Computed values

PBE0-D3(BJ)//ωB97X-D3(BJ) predicts that electron-impact ion-pair formation from gas-phase Si$_{2}$H$_{3}$ giving SiH$_{2}$Si⁺ and H⁻ (parent molecule: disilenyl radical) (remark: not checked against measurements) has a thermochemical threshold energy at 0 K of 9.99 eV.
B2GP-PLYP-D3(BJ)//ωB97X-D3(BJ) predicts that the gas-phase ion-pair formation e⁻ + AlHEt2 → AlEt2⁺ + H⁻ + e⁻ (remark: not checked against measurements) has a thermochemical threshold energy at 0 K of 8.99 eV.
CCSD(T)//ωB97X-D3(BJ) gives the gas-phase dissociative ionization e⁻ + ZnMe(SH) → ZnMe⁺ + SH + 2 e⁻ (remark: not checked against measurements) a thermochemical threshold energy at 0 K of 11.01 eV.
PBE0-D3(BJ)//ωB97X-D3(BJ) predicts that the gas-phase dissociative electron attachment e⁻ + SbCl2(OMe) → SbCl(OMe)⁻ + Cl (remark: not checked against measurements) has a thermochemical threshold energy at 0 K of 2.10 eV.